Computed values

Compound; Space group; Functional; Bulk modulus [GPa]
CaZnO2; P-4m2; SevenNet-l3i5 (machine-learned potential); 96